{"compound": "β-Si3N4(0001) with mixed OH/NH termination (6.0 and 6.0 groups per nm², respectively)", "system": "reaction O-H* + Ru(EtCp)(dmpd) → O-Ru(dmpd)* + EtCpH (Ru(EtCp)(dmpd) = (2,4-dimethylpentadienyl)(ethylcyclopentadienyl)ruthenium), 1.50 nm² supercell, gas pressure 10 Pa", "method": "transition-state theory on HSE06-D3(BJ)//r2SCAN+rVV10", "remark": "r2SCAN+rVV10 missed its lab check on sticking probabilities; the slab has a lower form", "log10 of the net rate per site in s⁻¹, ignoring competing reactions (150 °C)": -13.0, "log10 of the net rate per site in s⁻¹, ignoring competing reactions (250 °C)": -10.2, "log10 of the net rate per site in s⁻¹, ignoring competing reactions (350 °C)": -8.7, "log10 of the net rate per site in s⁻¹, ignoring competing reactions (450 °C)": -7.6}
{"compound": "hydroxylated monoclinic HfO2(-111), with 2.3 terminal OH and 2.3 bridging OH per nm²", "system": "reaction O-H* + MoCl5 → O-MoCl4* + HCl at a full inhibitor layer of (dimethylamino)trimethylsilane (bound by SiMe3(NMe2) + H* → SiC3H9* + C2H7N; 3.1 per nm²), less one molecule per cell,, 1.31 nm² cell, gas at 10 Pa", "method": "transition-state theory on HSE06-D3(BJ)//r2SCAN+rVV10", "remark": "not checked against measurements; from a constrained structure, not a true saddle; the reference layer relaxed to a lower form; with estimated vibrations", "log10 of the net rate per site in s⁻¹, ignoring competing reactions (250 °C)": 4.1, "log10 of the net rate per site in s⁻¹, ignoring competing reactions (400 °C)": 4.1, "log10 of the net rate per site in s⁻¹, ignoring competing reactions (550 °C)": 4.0}
{"compound": "fluorine-functionalized amorphous Al2O3 at a coverage of 7.2 F/nm²", "system": "reaction F* + Hf(MeCp)2Me(OMe) → OMe* + Hf(MeCp)2MeF (Hf(MeCp)2Me(OMe) = methoxo(methyl)bis(methylcyclopentadienyl)hafnium), 2.22 nm² supercell, gas pressure 10 Pa", "method": "transition-state theory on optB88-vdW//r2SCAN+rVV10", "remark": "not checked against measurements; one patch of a glass that a learned potential made; the slab has a lower form", "Arrhenius activation energy of desorption of the gaseous product (250 °C) [eV]": 1.26, "log10 of the rate constant of desorption of the gaseous product in s⁻¹ (250 °C)": 7.1}
{"compound": "amorphous WO3 with 4.1 OH/nm² (model of the native oxide on W)", "system": "tetrakis(dimethylamido)hafnium adsorbed on a full inhibitor layer of butylphosphonic acid (bound by BuPO3H2 + OH* → PC4H10O3* + H2O; 1.4 per nm²), 1.46 nm² periodic slab model", "method": "r2SCAN+rVV10", "remark": "not checked against measurements; one patch of a glass that a learned potential made", "molecular adsorption energy (negative if bound) [eV]": -1.50}
{"compound": "bare TiN(100)", "system": "reaction [C3H4F3S]* + Ru(EtCp)2 → EtCp* + [C3H4F3S]Ru(EtCp) (Ru(EtCp)2 = bis(ethylcyclopentadienyl)ruthenium) at a full inhibitor layer of CF3C2H4SH (bound by CF3C2H4SH → C3H4SF3* + ½ H2; 5.6 per nm²), 1.78 nm² cell, gas at 10 Pa", "method": "transition-state theory on rev-vdW-DF2//r2SCAN+rVV10", "remark": "not checked against measurements; from a constrained structure, not a true saddle; the final products' energy is unknown; with estimated vibrations", "log10 of the net rate per site in s⁻¹, ignoring competing reactions (150 °C)": -146.1, "log10 of the net rate per site in s⁻¹, ignoring competing reactions (250 °C)": -118.4, "log10 of the net rate per site in s⁻¹, ignoring competing reactions (350 °C)": -99.5}
{"compound": "Ru(0001) (clean surface)", "system": "reaction Hf(MeCp)2Me2 → C14H19Hf* + H* (by C-H scission; Hf(MeCp)2Me2 = dimethylbis(methylcyclopentadienyl)hafnium) at a full inhibitor layer of aniline (bound by aniline → C6H6N* + ½ H2; 1.9 per nm²), 1.57 nm² periodic slab model", "method": "r2SCAN+rVV10", "reacting C-H distance at the transition state [Å]": 1.48, "reacting H-Ru distance at the transition state [Å]": 1.65, "reacting C-Ru distance at the transition state [Å]": 2.11}
{"compound": "silicon (100)-(2×1) surface in which every dimer carries one OH group and one hydrogen atom (OH always on the same side of the row)", "system": "reaction O-H* + RuCp2 → O-Ru(C5H5)* + CpH (RuCp2 = bis(cyclopentadienyl)ruthenium), 1.18 nm² supercell, gas pressure 10 Pa", "method": "transition-state theory on rev-vdW-DF2//r2SCAN+rVV10", "remark": "this method missed its lab check on sticking probabilities; an upper limit; with estimated vibrations", "log10 of the net rate per site in s⁻¹, ignoring competing reactions (150 °C)": -16.1, "log10 of the net rate per site in s⁻¹, ignoring competing reactions (250 °C)": -12.7, "log10 of the net rate per site in s⁻¹, ignoring competing reactions (350 °C)": -10.6, "log10 of the net rate per site in s⁻¹, ignoring competing reactions (450 °C)": -9.2}
{"compound": "native oxide of molybdenum, modeled as amorphous MoO3 with 4.1 OH per nm²", "system": "reaction [C4H9O3P]H* + Ru(EtCp)2 → [C4H9O3P]Ru(EtCp)* + EtCpH (Ru(EtCp)2 = bis(ethylcyclopentadienyl)ruthenium) at a full inhibitor layer of butylphosphonic acid (bound by BuPO3H2 + OH* → PC4H10O3* + H2O; 3.4 per nm²), 1.46 nm² supercell, gas pressure 10 Pa", "method": "transition-state theory on r2SCAN+rVV10", "remark": "not checked against measurements; a structure isn't fully relaxed; its electronic state is in doubt; may be too low, as electrons probably enter the slab's coarsely sampled conduction band; one patch of a glass that a learned potential made; the product can fall back, so it assumes a further step that takes 1 s; with estimated vibrations", "log10 of the net rate per site in s⁻¹, ignoring competing reactions (150 °C)": -22.9, "log10 of the net rate per site in s⁻¹, ignoring competing reactions (250 °C)": -18.3, "log10 of the net rate per site in s⁻¹, ignoring competing reactions (350 °C)": -15.3}
{"compound": "bare W(110)", "system": "reaction [C6H5N]H* + MoOCl4 → [C6H5N]MoCl4(OH)* at a full inhibitor layer of aniline (bound by aniline → C6H6N* + ½ H2; 2.7 per nm²), 1.48 nm² cell", "method": "rev-vdW-DF2//r2SCAN+rVV10", "remark": "not checked against measurements", "transition-state energy (relative to the separated reactants) [eV]": -1.82, "activation barrier (from the adsorbed state) [eV]": 0.98, "reaction energy (from the separated reactants to the adsorbed products) [eV]": -2.10}
{"compound": "H-terminated Si0.5Ge0.5(100)-(2×1) (one H per dimer atom)", "system": "reaction Ge-H* + RuCp2 → Ge-Ru(C5H5)* + CpH (RuCp2 = bis(cyclopentadienyl)ruthenium), 1.22 nm² supercell, gas pressure 10 Pa", "method": "transition-state theory on r2SCAN+rVV10", "remark": "this method missed its lab check on sticking probabilities; one random arrangement of the alloy; with estimated vibrations", "log10 of the prefactor of the reaction from the adsorbed state in s⁻¹ (250 °C)": 13.6, "log10 of the rate constant of the reaction from the adsorbed state in s⁻¹ (250 °C)": -3.9}
{"compound": "Cu(100) (clean surface)", "system": "bis(ethylcyclopentadienyl)ruthenium adsorbed on a full inhibitor layer of aniline (bound by aniline → C6H6N* + ½ H2; 3.9 per nm²), 1.01 nm² supercell, gas pressure 10 Pa", "method": "transition-state theory on r2SCAN+rVV10", "remark": "not checked against measurements; crowded by its periodic images; with estimated vibrations", "log10 of the equilibrium fractional coverage by the intact molecule, ignoring reactions (250 °C)": -7.0}
{"compound": "(2×1)-O/Mo(110) with 1/2 ML of O at 3-fold sites", "system": "bis(ethylcyclopentadienyl)ruthenium adsorbed, 1.12 nm² periodic slab model", "method": "transition-state theory on optB88-vdW//r2SCAN+rVV10", "remark": "not checked against measurements", "Arrhenius activation energy of molecular desorption (250 °C) [eV]": 1.08, "log10 of the rate constant of molecular desorption in s⁻¹ (150 °C)": 4.5, "log10 of the rate constant of molecular desorption in s⁻¹ (250 °C)": 7.0, "log10 of the rate constant of molecular desorption in s⁻¹ (350 °C)": 8.6, "log10 of the rate constant of molecular desorption in s⁻¹ (450 °C)": 9.8}
{"compound": "amorphous SiO2 with 4.1 OH per nm², carrying the product of O-H* + Mo(MeCp)(CO)2(NO) → O-Mo(CO)2(NO)* + MeCpH", "system": "H2 adsorbed, 1.45 nm² cell", "method": "optB88-vdW//r2SCAN+rVV10", "remark": "not checked against measurements; one patch of a glass that a learned potential made; the slab has a lower form", "molecular adsorption energy (negative if bound) [eV]": -0.26}
{"compound": "Pt(111) (clean surface)", "system": "reaction Hf(OiPr)4 → C12H27HfO4* + H* (by C-H scission; Hf(OiPr)4 = tetraisopropoxohafnium), 1.67 nm² supercell, gas pressure 10 Pa", "method": "transition-state theory on rev-vdW-DF2//r2SCAN+rVV10", "remark": "this method missed its lab check on sticking probabilities; its electronic state is in doubt", "Arrhenius activation energy of the reaction from the adsorbed state (250 °C) [eV]": 0.26, "log10 of the rate constant of the reaction from the adsorbed state in s⁻¹ (250 °C)": 11.5, "log10 of the reverse rate constant in s⁻¹ (250 °C)": 6.8, "log10 of the reaction probability per collision (250 °C)": 0.0}
{"compound": "hydroxylated m-ZrO2(-111) with 4.5 bridging OH/nm²", "system": "reaction O-H* + HfCl4 → O-HfCl3* + HCl at a full inhibitor layer of acetic acid (bound by AcOH + OH* → C2H3O2* + H2O; 4.5 per nm²), less one molecule per cell,, 1.33 nm² supercell, gas pressure 10 Pa", "method": "transition-state theory on optB88-vdW//r2SCAN+rVV10", "remark": "not checked against measurements; with estimated vibrations", "Arrhenius activation energy of the reaction from the adsorbed state (250 °C) [eV]": 0.65, "log10 of the rate constant of the reaction from the adsorbed state in s⁻¹ (250 °C)": 6.8, "log10 of the reverse rate constant in s⁻¹ (250 °C)": 10.3, "Arrhenius activation energy of desorption of the gaseous product (250 °C) [eV]": 0.60, "log10 of the rate constant of desorption of the gaseous product in s⁻¹ (250 °C)": 9.4, "log10 of the reaction probability per collision (250 °C)": 0.0}
{"compound": "clean p(2×2)-reconstructed Si(100) surface with asymmetric dimers compared with amorphous Al2O3 bearing 7.2 OH groups per nm²", "system": "initial uptake of SiH4 with no inhibitor, 10 Pa precursor partial pressure", "method": "transition-state theory on optB88-vdW//r2SCAN+rVV10 (no better than guessing on published processes)", "remark": "r2SCAN+rVV10 missed its lab check on sticking probabilities; first steps on ideal surfaces, not a film's selectivity; one patch of a glass that a learned potential made; the slab has a lower form; this approach missed its lab check on selectivity; uptake on Al2O3 is rough", "log10 of the uptake rate on bare Si over that on Al2O3 (500 °C)": 2.8}